Sc4Bi2O in I4/mmm, (100) surface, 10.7 Å film / DFT (PBEsol) / theoretical band-gap energy: 0.00 eV
Y6Si2SbTe3 in P-1, neutral Si vacancy, 36-atom cell, from the pure elements / r2SCAN+SOC (remark: doubtful: it includes the strain energy of another functional's geometry) / formation enthalpy: 2.75 eV
orthorhombic Ag₄Pd₃ in Immm / PET-OMat-S (machine-learned potential) / enthalpy of formation: -0.06 eV/atom
tetragonal Al₄Nb₂La(100) surface in I4/mmm, 7.0 Å thick / SG4 / E_vac − EF: 4.20 eV
trigonal AlIn₂N₃(112̄0) surface in P3̄m1, 9.4 Å thick / OFR2 (remark: doubtful: it includes the strain energy of another functional's geometry) / surface energy: 1.71 J/m^2
Pb3O4 in Pbam, (100) surface, 10.2 Å film / HISS / IP: 7.05 eV
rhombohedral MoWTa₂O₁₁ in R3m, two-dimensional structure, layer count 1 / HSE06 hybrid DFT (remark: doubtful) / IP: 10.05 eV
trigonal ZnCd₂S₂Te(112̄0) surface in P3m1, 4.1 Å thick / r2SCAN meta-GGA / surface energy: 0.20 J/m^2